LAK run on MoS₆SnW, sheet finished: IP = 6.03 eV
HISS run on orthorhombic ordered Ge₀.₂₅Si₀.₇₅(100) slab (Pmmn), 11.7 Å film with H-terminated surfaces finished: IP = 5.18 eV
rMS-RPBEl run on Hg2ZnS3 (Cmc21), (010) surface, 10.5 Å film finished: IP = 5.55 eV
DFT-PBEsol run on monoclinic ordered In₀.₅Ga₀.₅S(010) slab (C2/c), d_slab = 11.9 Å finished: IP = 5.60 eV
DFT-PBEsol run on triclinic CrN₃Sr₂(001) slab (P1̄), d_slab = 12.1 Å finished: IP = 3.37 eV
DFT-PBEsol run on tetragonal BaOSb₂Sr₃(100) slab (I4mm), d_slab = 9.9 Å finished: IP = 2.54 eV
DFT-r2SCAN run on cubic BaGeMg(110) slab (P2₁3), d_slab = 10.2 Å finished: IP = 2.47 eV
DFT-HSE06 run on orthorhombic In₃P₂Sb(110) slab (Cmc2₁), d_slab = 12.7 Å finished: IP = 5.40 eV